{"compound": "ordered AlSb0.75As0.25", "space_group": "No. 215", "method": "WC", "hole mass (harmonic mean over directions) [m_e]": 0.157}
{"compound": "TaPbSbO6", "space_group": "No. 216", "method": "HSE03", "calculated smallest direct gap [eV]": 4.211}
{"compound": "LuYSi2O7", "space_group": "No. 5", "system": "(001) biaxial strain, ε = +0.8%", "method": "PBE", "lattice constant a [Å]": 6.922, "lattice constant b [Å]": 9.070, "lattice constant c [Å]": 4.741, "density [g/cm³]": 4.932, "mean distance to the nearest neighbour [Å]": 1.755, "shortest distance from O to its first shell of neighbours [Å]": 1.641}
{"compound": "SnZr2Sr3O9", "space_group": "No. 123", "system": "at a pressure of 4 GPa", "method": "r²SCAN", "lattice constant a [Å]": 4.099, "lattice constant c [Å]": 12.24, "density [g/cm³]": 5.717, "mean distance to the nearest neighbour [Å]": 2.204, "mean distance from the Sr site to its 12 nearest neighbours [Å]": 2.894}